DFT results

Compound; Theory; Remark; Result
isolated Ru adatom at the A-type step (square microfacet) of Ru(0001), with every third edge site occupied by W; RPBE; "the same calculation in r2SCAN+rVV10 missed its lab check on barriers; the added element's arrangement is assumed"; "hop barrier on the terrace at the top of the step 0.647 eV; diffusion barrier for hopping along the lower step edge 1.242 eV; energy barrier for an adatom at the upper step edge to hop down to the lower terrace 0.847 eV; additional step-edge barrier for hopping down, taken as descent saddle energy minus terrace saddle energy -0.029 eV; Ea for step descent by exchange (initial state at the upper step edge) 0.670 eV; excess energy of the exchange-descent transition state over the terrace-diffusion transition state -0.206 eV"
single Pt atom adsorbed at an A-type, square-microfaceted step of Os(0001); DFT (PBEsol); the same calculation in r2SCAN+rVV10 missed its lab check on barriers; "hop barrier on the terrace at the top of the step 0.401 eV; diffusion barrier for hopping along the lower step edge 1.015 eV; energy barrier for an adatom at the upper step edge to hop down to the lower terrace 0.468 eV; additional step-edge barrier for hopping down, taken as descent saddle energy minus terrace saddle energy -0.279 eV"